Compound; Case; Functional; Remark; ¹⁷O QCC (C_Q) [MHz]
a-InGaZnO4 (cooling rate 3 K/ps); "O atom (bonded to 2 Ga and 1 Zn; 1.51 Å from the defect) at interstitial H (charge -1; as a hydroxyl; nearest metals Ga at 2.4 Å, Zn at 2.6 Å, Ga at 2.6 Å, In at 2.7 Å and In at 2.9 Å)"; HSE06 on r²SCAN geometries; "such values missed their lab check; a learned potential made the glass; metals trap two of the electrons, and in HSE06 such forms are almost never as stable as charge +1; includes a lasting rearrangement of the glass"; 3.86